Computed values

crystal, case, theory, remark, transition-state energy relative to the isolated neutral dangling bond and gas-phase HF [eV]
O_3≡Si• defect near the SiO2/Si(001) interface (model 4), "3.3 Å into the amorphous SiO2 from interface 1, total charge 0, reaction: Si• + HF → Si-F + H", r2SCAN+rVV10, "one path at one site in one model; the released atom ends up bonded, not free; not checked against measurements", 0.33